First-principles data

We ran LDA on monoclinic ScSiGeNbTe8 in Cm (remark: doubtful: it includes the strain energy of another functional's geometry) and found that its excess enthalpy over a mechanical mixture of Cm ScGe2NbTe8 and Cm ScSi2NbTe8 is 6.642 meV atom⁻¹.